DFT results

compound	space group	method	Θ<sub>D</sub> (elastic) [K]
Ag<sub>4</sub>B<sub>4</sub>SSe<sub>6</sub>Te	#1	PET-OMAD-S (machine-learned potential)	236.8